cluster of 3 Sb atoms on a 4H-SiC(0001) surface whose top-layer Si atoms are each terminated by a single H, lowest flat-lying form
functional: r2SCAN+rVV10
minimum Sb-Sb interatomic distance in the cluster: 2.70 Å
nearest-neighbour distance to surface H: 3.15 Å
net Bader charge of the cluster: 0.04 e
sum of the Hirshfeld spin moments of the cluster atoms: 0.9 Bohr magnetons
adhesion energy of the cluster to the support, without cluster relaxation energy (positive = attractive): 0.38 eV

3-atom Sb nanocluster on a bare rutile TiO2(110) support, lowest heaped or upright form
functional: r2SCAN+rVV10
remark: depends on the slab's thickness
minimum Sb-Sb interatomic distance in the cluster: 2.64 Å
nearest-neighbour distance to surface O: 2.03 Å
net Bader charge of the cluster: 1.00 e
sum of the Hirshfeld spin moments of the cluster atoms: 0.0 Bohr magnetons
adhesion energy of the cluster to the support, without cluster relaxation energy (positive = attractive): 2.01 eV

cluster of 3 Sb atoms on a MoTe2 monolayer, lowest flat-lying form
functional: r2SCAN+rVV10
minimum Sb-Sb interatomic distance in the cluster: 2.71 Å
nearest-neighbour distance to surface Te: 3.36 Å
net Bader charge of the cluster: 0.03 e
sum of the Hirshfeld spin moments of the cluster atoms: 0.8 Bohr magnetons
adhesion energy of the cluster to the support, without cluster relaxation energy (positive = attractive): 0.73 eV

Sb_5/GaAs(110) (clean surface), lowest flat-lying form
functional: r2SCAN+rVV10
remark: the flat form isn't level
minimum Sb-Sb interatomic distance in the cluster: 2.81 Å
nearest-neighbour distance to surface As: 2.62 Å
net Bader charge of the cluster: 0.21 e
sum of the Hirshfeld spin moments of the cluster atoms: 0.6 Bohr magnetons
adhesion energy of the cluster to the support, without cluster relaxation energy (positive = attractive): 6.19 eV

adsorbed Sb cluster of size n = 6 on Ag(111), lowest heaped or upright form
functional: r2SCAN+rVV10
minimum Sb-Sb interatomic distance in the cluster: 2.85 Å
nearest-neighbour distance to surface Ag: 2.77 Å
net Bader charge of the cluster: 0.13 e
sum of the Hirshfeld spin moments of the cluster atoms: 0.0 Bohr magnetons
adhesion energy of the cluster to the support, without cluster relaxation energy (positive = attractive): 6.86 eV